At the r2SCAN+rVV10 level, HfO2, tetragonal, S.G. P42/nmc, 6.25% of cation sites occupied by Ce (in-plane cell vectors of the polar phase's (111) plane scaled by -1% biaxial strain, own orientation of lowest energy, one special quasi-random Hf30Ce2O64 cell) (remark: the tetragonal cell is distorted, and is tetragonal only on average) shows a mean Born effective charge of Ce of 5.37 e, a mean Born effective charge of Hf of 5.02 e and a mean Born effective charge of O of -2.52 e.